Relaxed structures from a DFT study of As on P's site at the P core of the 90° Shockley partial in InP (F-43m)

They can include metastable forms and reference structures, such as a clean host or a free molecule. Learned potentials proposed many of the starting structures, and made any amorphous part.

The defect in the dipole's cell (AsIn288P287), relaxed in r2SCAN:
576
Lattice="20.4103 -20.5032 0.021 22.9027 20.5032 -0.0398 0 0 16.707" pbc="T T T"
P 11.417 -10.664 0.022
P 21.136 -7.263 0.002
P 28.302 -7.267 0.001
In 8.951 -6.364 0.016
In 23.545 -6.399 -0.001
In 30.7 -6.435 0.023
P 30.784 -3.867 0.022
P 37.699 -3.931 0.004
P 8.851 -3.81 0.014
P 23.686 -3.838 -0.002
In 3.964 -2.977 0.006
In 18.929 -2.985 -0.005
In 26.09 -2.958 -0.006
In 1.106 0.428 0.003
In 8.184 0.405 0.034
P 36.877 2.937 -0.006
P 22.074 2.99 -0.012
In 17.377 3.899 -0.006
In 24.489 3.867 -0.014
P 17.442 6.443 0.004
P 24.6 6.422 -0.007
P 31.883 6.366 0.04
In 19.832 7.282 -0.005
In 27.019 7.27 -0.001
In 34.307 7.256 -0.006
P 12.652 9.779 -0.008
P 19.842 9.833 0.003
P 27.053 9.83 -0.006
In 15.042 10.622 0.032
In 22.236 10.694 -0.01
In 29.473 10.688 0.008
P 29.44 13.25 -0.015
P 22.183 13.252 -0.015
In 17.392 14.023 -0.003
In 24.587 14.107 -0.021
In 19.643 17.494 -0.029
P 3.53 -0.44 0.066
In 31.867 3.788 0.115
P 15.006 13.172 0.089
In 14.546 0.591 0.195
In 33.186 -3.085 0.292
P 33.933 -0.613 0.903
In 12.056 0.593 1.462
P 36.006 -0.628 1.744
P 12.753 -3.718 1.927
In 12.673 -6.295 2.029
P 30.051 -0.496 2.006
In 25.388 0.448 1.99
In 40.846 0.449 2.04
P 11.425 3.036 2.012
In 6.754 3.895 2.031
In 13.788 3.936 2.047
In 9.064 7.278 2.028
P 22.839 20.058 2.047
P 17.622 -17.506 2.09
In 20.034 -16.647 2.094
P 19.911 -14.094 2.092
P 27.081 -14.061 2.066
In 15.03 -13.264 2.098
In 22.319 -13.241 2.09
P 15.036 -10.685 2.093
P 22.285 -10.684 2.087
P 29.448 -10.682 2.076
In 31.858 -9.904 2.088
In 10.215 -9.759 2.116
In 17.463 -9.823 2.095
In 24.684 -9.822 2.088
P 31.845 -7.364 2.092
P 17.517 -7.257 2.099
P 24.72 -7.266 2.085
P 10.232 -7.174 2.102
In 19.943 -6.404 2.092
In 27.119 -6.422 2.085
P 27.226 -3.862 2.075
P 5.222 -3.814 2.106
P 20.095 -3.843 2.097
In 36.515 -3.142 2.104
In 22.518 -2.966 2.081
In 29.622 -3.038 2.099
In 7.646 -2.913 2.141
In 15.279 -2.928 2.057
P 15.908 -0.443 2.115
P 22.948 -0.426 2.057
In 4.782 0.431 2.131
In 18.28 0.425 2.106
P 4.39 2.977 2.07
P 18.508 2.982 2.081
P 25.709 2.996 2.062
In 35.544 3.723 2.081
In 28.162 3.831 2.073
In 20.9 3.854 2.081
P 35.507 6.32 2.069
P 21.006 6.411 2.085
P 28.243 6.398 2.082
P 13.842 6.47 2.083
In 30.676 7.245 2.133
In 16.246 7.26 2.093
In 23.405 7.282 2.083
P 16.246 9.806 2.116
P 23.437 9.841 2.082
P 30.706 9.825 2.096
In 18.636 10.66 2.094
In 25.847 10.702 2.081
P 18.586 13.213 2.095
P 25.812 13.262 2.071
In 20.971 14.086 2.077
In 28.228 14.13 2.077
P 20.84 16.642 2.06
In 23.226 17.512 2.05
In 34.225 -6.542 2.222
P 7.235 -0.375 2.252
P 33.033 2.887 2.252
P 34.168 -4.002 2.412
In 32.353 0.418 2.653
P 12.32 -0.419 3.853
In 28.829 0.432 4.037
In 37.084 0.428 3.994
In 11.645 -2.883 4.087
P 26.446 -0.438 4.128
P 39.563 -0.437 4.057
P 14.925 2.968 4.119
P 36.848 2.971 4.15
P 7.874 3.105 4.141
In 39.288 3.84 4.131
In 10.266 3.937 4.11
P 10.256 6.479 4.118
P 24.439 16.65 4.142
In 19.638 17.526 4.134
P 21.226 -17.518 4.181
In 23.627 -16.66 4.183
P 16.275 -14.103 4.18
P 23.505 -14.106 4.179
In 25.901 -13.252 4.172
In 18.697 -13.246 4.179
P 11.421 -10.677 4.195
P 18.676 -10.687 4.177
P 25.853 -10.699 4.174
In 28.25 -9.874 4.168
In 13.834 -9.765 4.172
In 21.09 -9.831 4.176
P 21.139 -7.272 4.174
P 28.248 -7.331 4.174
P 13.86 -7.182 4.151
In 30.661 -6.597 4.187
In 16.311 -6.364 4.182
In 23.543 -6.403 4.171
In 9.031 -6.234 4.194
P 30.644 -4.072 4.163
P 37.704 -3.905 4.205
P 16.429 -3.802 4.189
P 23.684 -3.846 4.165
P 9.066 -3.628 4.199
In 3.939 -2.988 4.184
In 18.894 -2.964 4.177
In 26.088 -2.985 4.16
P 3.536 -0.446 4.174
P 19.363 -0.434 4.234
In 1.133 0.434 4.151
In 14.717 0.397 4.192
In 21.792 0.438 4.175
P 22.088 2.989 4.164
P 29.356 2.952 4.183
In 17.312 3.829 4.162
In 24.504 3.86 4.153
P 17.41 6.388 4.18
P 24.616 6.422 4.164
P 31.879 6.355 4.244
In 19.804 7.248 4.172
In 34.31 7.24 4.164
In 12.653 7.285 4.168
In 27.034 7.287 4.165
P 12.641 9.825 4.174
P 19.829 9.805 4.177
P 27.08 9.855 4.164
In 15.05 10.612 4.211
In 22.223 10.678 4.171
In 29.502 10.737 4.175
P 22.175 13.235 4.164
P 29.509 13.318 4.159
In 17.393 14.042 4.189
In 24.576 14.095 4.158
In 31.849 3.776 4.333
P 15.026 13.152 4.265
In 8.359 0.587 4.381
In 32.928 -3.125 4.491
P 32.253 -0.635 5.128
In 10.845 0.586 5.651
P 30.173 -0.63 5.947
P 36.121 -0.502 6.138
In 40.818 0.434 6.147
In 29.582 -3.125 6.229
In 25.358 0.463 6.244
P 11.431 3.035 6.174
In 20.89 3.84 6.249
In 13.822 3.851 6.221
In 28.127 3.864 6.241
P 13.837 6.408 6.235
In 9.066 7.273 6.22
P 25.802 13.245 6.244
In 20.972 14.094 6.248
In 28.217 14.107 6.241
P 20.836 16.653 6.225
In 23.223 17.524 6.227
P 22.847 20.074 6.194
P 17.598 -17.517 6.262
In 20.018 -16.661 6.267
P 19.901 -14.103 6.27
P 27.081 -14.067 6.274
In 22.31 -13.251 6.268
In 15.071 -13.22 6.268
P 15.052 -10.655 6.256
P 22.276 -10.692 6.267
P 29.449 -10.682 6.26
In 31.853 -9.881 6.287
In 10.218 -9.763 6.282
In 17.479 -9.813 6.263
In 24.675 -9.83 6.259
P 17.529 -7.255 6.256
P 24.706 -7.276 6.262
P 31.844 -7.34 6.3
P 10.232 -7.177 6.279
In 27.107 -6.45 6.263
In 19.952 -6.404 6.26
In 12.672 -6.298 6.264
P 27.189 -3.896 6.259
P 5.202 -3.843 6.263
P 20.101 -3.848 6.253
P 12.741 -3.715 6.269
In 36.506 -3.05 6.276
In 22.521 -2.975 6.253
In 7.613 -2.92 6.264
In 15.248 -2.912 6.3
P 6.99 -0.433 6.314
P 22.954 -0.437 6.26
In 4.622 0.425 6.297
In 18.122 0.431 6.308
P 4.38 2.983 6.257
P 18.485 2.976 6.255
P 25.69 3.008 6.252
In 35.637 3.846 6.279
In 6.755 3.886 6.257
P 21.001 6.401 6.258
P 28.232 6.422 6.261
P 35.556 6.406 6.255
In 16.23 7.242 6.269
In 23.403 7.268 6.251
In 30.664 7.271 6.307
P 16.242 9.792 6.296
P 23.434 9.828 6.256
P 30.701 9.844 6.271
In 18.635 10.646 6.265
In 25.844 10.685 6.253
P 18.593 13.198 6.266
In 34.235 -6.532 6.368
P 15.661 -0.377 6.417
P 33.217 2.941 6.432
P 34.191 -3.987 6.488
In 33.842 0.465 6.824
P 10.573 -0.436 8.028
In 37.358 0.405 8.171
In 29.125 0.45 8.182
In 25.893 -13.203 8.346
P 25.871 -10.653 8.349
In 28.276 -9.824 8.346
P 13.894 -7.229 8.328
In 16.335 -6.395 8.35
P 30.784 -3.866 8.345
P 37.698 -3.932 8.348
P 16.485 -3.842 8.345
P 23.683 -3.838 8.344
In 26.086 -2.958 8.333
In 11.27 -2.903 8.26
P 19.366 -0.452 8.344
P 39.744 -0.454 8.28
P 26.642 -0.431 8.257
In 21.769 0.441 8.329
P 36.876 2.937 8.347
P 7.931 2.98 8.322
P 22.074 2.99 8.342
P 29.39 2.989 8.307
P 15.003 3.104 8.334
In 10.292 3.89 8.274
In 17.377 3.899 8.348
In 24.489 3.867 8.34
In 39.29 3.854 8.325
P 10.254 6.437 8.3
P 24.6 6.422 8.347
In 12.657 7.238 8.322
In 19.832 7.282 8.349
In 34.307 7.256 8.347
P 12.652 9.779 8.332
P 27.053 9.83 8.348
In 22.237 10.694 8.344
P 29.44 13.25 8.339
P 22.183 13.252 8.339
In 17.391 14.023 8.349
In 24.587 14.106 8.333
P 24.455 16.662 8.315
In 19.642 17.494 8.321
P 21.215 -17.521 8.357
In 23.614 -16.659 8.361
P 16.278 -14.09 8.361
P 23.509 -14.099 8.357
In 18.7 -13.237 8.36
P 11.417 -10.665 8.376
P 18.673 -10.677 8.357
In 13.843 -9.798 8.352
In 21.088 -9.824 8.355
P 21.135 -7.263 8.355
P 28.301 -7.268 8.353
In 8.951 -6.364 8.37
In 23.544 -6.4 8.352
In 30.7 -6.434 8.376
P 8.851 -3.81 8.368
In 3.964 -2.977 8.359
In 18.929 -2.986 8.35
P 3.53 -0.44 8.419
In 1.106 0.427 8.356
In 8.184 0.405 8.387
P 17.442 6.443 8.357
P 31.883 6.365 8.393
In 27.019 7.27 8.354
P 19.842 9.833 8.357
In 15.042 10.623 8.384
In 29.473 10.688 8.361
P 15.006 13.172 8.441
In 14.546 0.591 8.548
In 31.867 3.786 8.466
In 33.184 -3.087 8.644
P 33.932 -0.616 9.258
In 12.056 0.593 9.815
P 36.006 -0.629 10.098
P 12.754 -3.718 10.281
P 30.047 -0.477 10.35
In 25.39 0.447 10.342
P 17.621 -17.506 10.443
In 20.033 -16.648 10.448
P 19.911 -14.094 10.446
P 27.08 -14.063 10.419
In 22.318 -13.242 10.444
P 15.036 -10.685 10.447
P 22.283 -10.685 10.44
P 29.447 -10.686 10.429
In 31.863 -9.919 10.433
In 17.464 -9.823 10.448
In 24.683 -9.822 10.44
P 31.852 -7.382 10.433
P 24.719 -7.266 10.438
In 19.944 -6.404 10.445
In 27.12 -6.423 10.435
In 12.673 -6.295 10.383
P 27.209 -3.862 10.418
P 20.098 -3.844 10.45
In 22.522 -2.967 10.433
In 29.591 -3.008 10.391
In 15.28 -2.928 10.411
P 22.95 -0.427 10.41
In 40.846 0.449 10.393
P 4.389 2.976 10.423
P 11.425 3.036 10.365
P 18.508 2.982 10.435
P 25.711 2.995 10.415
In 35.544 3.723 10.434
In 28.163 3.829 10.426
In 6.754 3.893 10.384
In 13.787 3.938 10.399
In 20.9 3.854 10.436
P 35.507 6.32 10.423
P 21.006 6.411 10.439
P 28.244 6.396 10.435
P 13.841 6.471 10.434
In 9.063 7.275 10.381
In 16.245 7.26 10.446
In 23.405 7.282 10.438
P 23.437 9.841 10.436
P 30.706 9.825 10.45
In 18.635 10.661 10.447
In 25.847 10.701 10.435
P 18.585 13.214 10.448
P 25.811 13.262 10.425
In 20.97 14.086 10.43
In 28.228 14.13 10.43
P 20.838 16.642 10.411
In 23.225 17.511 10.403
P 22.838 20.057 10.399
In 15.03 -13.264 10.452
In 10.216 -9.759 10.469
P 17.517 -7.257 10.452
P 10.232 -7.174 10.456
P 5.222 -3.814 10.46
In 36.523 -3.143 10.45
In 7.646 -2.913 10.494
P 15.908 -0.442 10.47
In 4.782 0.43 10.484
In 18.28 0.425 10.46
In 30.677 7.244 10.486
P 16.245 9.806 10.469
In 34.226 -6.542 10.578
P 7.235 -0.376 10.605
P 33.033 2.887 10.604
P 34.178 -4.002 10.759
In 32.353 0.419 11.007
P 12.32 -0.419 12.207
In 37.084 0.427 12.348
In 11.645 -2.883 12.441
P 39.563 -0.438 12.41
In 28.831 0.432 12.393
P 21.224 -17.52 12.534
In 23.625 -16.664 12.536
P 16.275 -14.104 12.533
P 23.501 -14.11 12.532
In 25.897 -13.26 12.525
In 18.697 -13.246 12.532
P 11.421 -10.677 12.548
P 18.676 -10.687 12.531
P 25.844 -10.709 12.527
In 28.24 -9.89 12.522
In 13.835 -9.765 12.526
In 21.09 -9.831 12.529
P 21.14 -7.272 12.528
P 28.232 -7.35 12.527
P 13.861 -7.181 12.504
In 30.659 -6.679 12.54
In 16.312 -6.364 12.536
In 23.545 -6.403 12.525
In 9.031 -6.234 12.547
As 30.628 -4.091 12.505
P 16.432 -3.801 12.543
P 23.687 -3.846 12.519
In 3.938 -2.989 12.538
In 18.898 -2.965 12.531
In 26.092 -2.983 12.515
P 3.536 -0.447 12.528
P 26.448 -0.437 12.482
In 1.132 0.433 12.504
In 14.717 0.398 12.546
In 21.795 0.437 12.529
P 14.924 2.97 12.472
P 22.089 2.988 12.518
P 29.358 2.952 12.537
P 36.848 2.971 12.503
P 7.874 3.103 12.494
In 17.312 3.829 12.515
In 39.287 3.84 12.484
In 10.265 3.936 12.464
In 24.505 3.858 12.507
P 17.408 6.389 12.533
P 24.617 6.421 12.518
P 10.255 6.478 12.472
In 19.803 7.249 12.526
In 34.31 7.24 12.517
In 12.653 7.282 12.522
In 27.035 7.285 12.519
P 12.641 9.821 12.527
P 19.828 9.805 12.53
P 27.08 9.853 12.518
In 22.222 10.678 12.524
In 29.502 10.737 12.529
P 22.174 13.235 12.517
P 29.509 13.317 12.512
In 17.394 14.043 12.542
In 24.576 14.095 12.511
P 24.437 16.649 12.496
In 19.639 17.526 12.488
P 37.704 -3.904 12.558
P 9.066 -3.629 12.552
P 19.365 -0.434 12.587
P 31.88 6.355 12.597
In 15.049 10.61 12.565
P 15.027 13.15 12.619
In 8.359 0.586 12.734
In 31.851 3.777 12.687
In 32.965 -3.111 12.847
P 32.258 -0.628 13.486
In 10.845 0.586 14.004
P 30.179 -0.619 14.307
P 36.121 -0.502 14.492
In 40.818 0.433 14.501
P 11.431 3.035 14.528
P 22.847 20.073 14.547
P 17.598 -17.517 14.616
In 20.017 -16.661 14.621
P 19.9 -14.104 14.624
P 27.08 -14.069 14.627
In 22.31 -13.252 14.622
In 15.073 -13.219 14.622
P 15.053 -10.654 14.61
P 22.275 -10.693 14.621
P 29.448 -10.686 14.613
In 31.857 -9.896 14.649
In 10.218 -9.763 14.635
In 17.48 -9.813 14.617
In 24.674 -9.83 14.613
P 17.53 -7.254 14.609
P 24.707 -7.276 14.616
P 10.232 -7.177 14.632
In 19.954 -6.403 14.614
In 27.109 -6.449 14.619
In 12.672 -6.298 14.617
P 27.18 -3.893 14.622
P 5.201 -3.844 14.616
P 20.105 -3.848 14.607
P 12.742 -3.715 14.622
In 29.566 -3.103 14.632
In 22.528 -2.976 14.609
In 36.516 -3.05 14.636
In 7.613 -2.92 14.618
P 22.957 -0.438 14.615
In 25.362 0.462 14.6
P 4.379 2.981 14.611
P 18.485 2.977 14.608
P 25.692 3.006 14.607
In 20.89 3.84 14.602
In 35.639 3.849 14.633
In 6.755 3.884 14.611
In 13.822 3.853 14.575
In 28.13 3.86 14.598
P 13.835 6.409 14.592
P 21.001 6.401 14.611
P 28.233 6.419 14.616
P 35.557 6.408 14.608
In 16.229 7.242 14.623
In 9.065 7.27 14.574
In 23.403 7.268 14.604
P 23.434 9.828 14.609
P 30.702 9.844 14.624
In 18.633 10.646 14.619
In 25.844 10.685 14.606
P 18.593 13.199 14.62
P 25.802 13.244 14.597
In 20.971 14.094 14.602
In 28.217 14.107 14.594
P 20.834 16.653 14.58
In 23.222 17.523 14.581
P 31.85 -7.357 14.664
In 34.237 -6.533 14.721
In 15.248 -2.912 14.653
P 6.99 -0.433 14.668
In 4.622 0.424 14.651
In 18.122 0.431 14.66
In 30.664 7.271 14.661
P 16.241 9.792 14.651
P 15.661 -0.376 14.769
P 33.219 2.947 14.788
P 34.202 -3.988 14.85
In 33.845 0.472 15.18
P 10.573 -0.436 16.381
In 29.13 0.445 16.548
In 37.36 0.405 16.524
In 11.27 -2.903 16.613
P 39.745 -0.453 16.634
P 26.645 -0.431 16.614
In 10.292 3.89 16.628
P 21.215 -17.521 16.711
In 23.614 -16.659 16.715
P 16.279 -14.09 16.715
P 23.509 -14.099 16.71
In 18.7 -13.237 16.714
In 25.893 -13.203 16.7
P 18.674 -10.676 16.711
P 25.871 -10.653 16.702
In 13.843 -9.797 16.706
In 21.089 -9.823 16.709
In 28.276 -9.823 16.698
P 13.894 -7.228 16.681
In 16.335 -6.395 16.703
P 16.485 -3.842 16.698
P 19.366 -0.452 16.697
In 21.769 0.442 16.682
P 7.931 2.98 16.676
P 29.391 2.985 16.667
P 15.002 3.104 16.688
In 39.291 3.854 16.679
P 10.254 6.437 16.655
In 12.657 7.238 16.681
P 24.455 16.663 16.669
